Computed values

When BaV2Sb2 (Pm) is calculated with DFT-r2SCAN, the E$_{form}$ is -0.59 eV per atom.
When ZnYbTlCl$_7$ (P$\bar{1}$, #2) is calculated with DFT-r2SCAN, the mean atomic volume is 29.6 A^3/atom.